Simulation summary

Ga<sub>2</sub>SeS (P3m1), +1.5% strain applied along the [1-100] axis / HSE06+D3(BJ) / mean atomic volume: 22.3 A^3/atom
intermetallic Pd<sub>6</sub>In<sub>3</sub>Mg<sub>2</sub>Ga (Cmmm) / r2SCAN+SOC / mean atomic volume: 16.3 A^3/atom
titanium niobium silicide TiNb<sub>2</sub>Si<sub>2</sub> (P4/mbm) / MS2 / mean atomic volume: 15.4 A^3/atom
CuCdAlS3 (Cm) / PET-OMAD-S (machine-learned potential) / mean atomic volume: 20.0 A^3/atom